compound  space group  case  functional  remark  result
orthorhombic lithium zinc orthogermanate(110)  Pmn21  slab thickness = 8.2 Å  DFT (LDA)  doubtful: it includes the strain energy of another functional's geometry  surface energy 0.86 J m⁻²
MnWB4  P21/m  -  r2SCAN-L  doubtful: it includes the strain energy of another functional's geometry  energy of mixing ΔE_mix (reference states: MnB2 and WB2, both in space group R-3m) 31.73 meV atom⁻¹